Computed values

formula  case  theory  remark  Φ<sub>n</sub>(P away from electrode) − Φ<sub>n</sub>(P toward electrode) [eV]
MFM capacitor at V = 0 (film: Pca21 Hf<sub>0.5</sub>Zr<sub>0.5</sub>O<sub>2</sub> (001), both electrodes: TiN (111) with Ti termination)  8 cation planes thick, ordered alloy, at -1% biaxial strain, rock-salt TiN strained to fit the film, abrupt single-domain model, polarization counted from cubic fluorite  PBEsol on r²SCAN+rVV10 geometries  the same calculation in r2SCAN+rVV10 missed its lab check; includes any change in the interface's bonding  -0.05